{"compound": "tetragonal Gd₂O₃", "space_group": "P4̄m2, no. 115", "method": "HSE06 hybrid DFT", "theoretical band gap [eV]": 2.71, "experimental value": "Gd2O3 (Ia-3): band gap 5.3 eV (approximate)"}